| Formula | Symmetry | Case | Method | Remark | Heat of formation [eV per atom] |
|---|---|---|---|---|---|
| hexagonal InRbAsH | P63mc, No. 186 | - | optB88-vdW | doubtful: it includes the strain energy of another functional's geometry | -0.44 |
| YLu | P-3m1 | 2 + 2 superlattice | optB88-vdW | doubtful: it includes the strain energy of another functional's geometry | 0.01 |
| rhombohedral WNbS4 | R-3m, No. 166 | 1 + 1 superlattice | LDA | doubtful: it includes the strain energy of another functional's geometry | -1.04 |
| Hf2OsIn3 | P63/mmc | - | r2SCAN+SOC | - | -0.06 |
| rhombohedral MoSe2F | R-3m, No. 166 | - | HSE06 | doubtful: it includes the strain energy of another functional's geometry | -0.45 |
| monoclinic SnPb3Se4 | C2/m, No. 12 | - | AM05 | doubtful: it includes the strain energy of another functional's geometry | -0.56 |
| Cd2HgSe2Te | Imm2 | - | PET-MAD-S 1.6 (machine-learned potential) | - | -0.55 |
| MoPdNi2Ge2 | P4mm | - | optB88-vdW | doubtful: it includes the strain energy of another functional's geometry | -0.14 |
| tetragonal Al2CuTi2 | I4mm, No. 107 | - | r2SCAN | - | -0.37 |
| tetragonal yttrium nickel borocarbide (YNi2B2C) | I4/mmm, No. 139 | - | HSE06 | - | -0.52 |
| rhombohedral CuZn3MnZr | R3m, No. 160 | - | PBEsol | - | -0.14 |
| tetragonal Ag2BaSbAs | I4mm, No. 107 | 3 + 3 superlattice | PBEsol | - | -0.50 |